DFT results

Compound, Space group, Method, Result
trigonal In2VTe4, "P-3m1, no. 164", r²SCAN+rVV10, mean V spin magnetic moment including the spin polarization it induces 3 μ_B
monoclinic H2SO4, "C2/c, no. 15", r²SCAN+rVV10 shifted to the HSE06 gap, direct-transition absorption onset at α = 1 × 10⁴ cm⁻¹ 9.43 eV; calculated absorption onset energy minus bandgap 1.06 eV; direct-transition absorption onset at α = 10 × 10⁴ cm⁻¹ 10.16 eV; α_dir(589 nm) 0.00 per μm; ideal solar cell efficiency for a 0.5 μm thick absorber with direct absorption only 0.0 %